First-principles data

Task: estimate the MS2 result for cubic Laves phase Cr2Ta.
Answer: computed band-gap energy 0.00 eV

Q: What does HSE give for CsMg2RbSb2 (space group P4mm)?
A: The computed band-gap energy is 1.50 eV.

Q: What does GGA-PBEsol give for CaNi2GeSi (space group P4/nmm)?
A: The computed band-gap energy is 0.00 eV.

Q: What does TPSS give for Li2NbO4Ta (space group P-6m2) (1:1 superlattice)?
A: The computed band-gap energy is 1.56 eV.

Task: estimate the SOGGA11-X result for BCuHg2S2Se2 (space group C2) (1:1 superlattice).
Answer: computed band-gap energy 2.62 eV

Task: estimate the HSE03 result for MoPd2 (space group I4/mmm).
Answer: computed band-gap energy 0.00 eV

Task: estimate the HSE result for As2Nb2SiSn (space group P-4m2) (1:1 superlattice).
Answer: computed band-gap energy 0.00 eV

Task: estimate the HSE result for C3N6Y2 (space group C2/m).
Answer: computed band-gap energy 3.59 eV